At the PBEsol on rescaled r2SCAN geometries level, migration of the iodine interstitial in iridium oxide (#136) (remark: not checked against measurements; the small cell strains the interstitial, raising its energy; in at least one functional the barrier is too small to resolve; reaching this path from the most stable site may cost more) shows a migration barrier for diffusion along [001] (without zero-point energy) of -0.14 eV and a migration barrier for diffusion along [001] (with zero-point energy from r2SCAN) of -0.15 eV.